## second transition state in the aqueous cleavage of the Ge-Cl bond of Ge(OH)3-Cl by HF2⁻, 3 further explicit waters, etchant at 1 mol/L, associative path; at this point: Ge-Cl breaks
ωB97M-V/SMD//B3LYP-D4 results
Ge-Cl WBO (bond to leaving group): 0.19
IAO partial charge of the central Ge: 1.77 e
q_IAO(leaving Cl): -0.74 e

## second transition state in the aqueous cleavage of the Ge-Cl bond of Ge(OH)3-Cl by HF with H3O⁺, 3 further explicit waters, etchant at 1 mol/L, its parts already together, associative path; at this point: Ge-Cl breaks
ωB97M-V/SMD//B3LYP-D4 results
Ge-Cl WBO (bond to leaving group): 0.10
IAO partial charge of the central Ge: 1.84 e
q_IAO(leaving Cl): -0.75 e

## first intermediate in the aqueous cleavage of the Ge-Cl bond of Ge(OH)3-Cl by OH⁻, 3 further explicit waters, etchant at 1 mol/L, associative path; at this point: adduct
ωB97M-V/SMD//B3LYP-D4 results
Ge-Cl WBO (bond to leaving group): 0.56
IAO partial charge of the central Ge: 1.56 e
q_IAO(leaving Cl): -0.55 e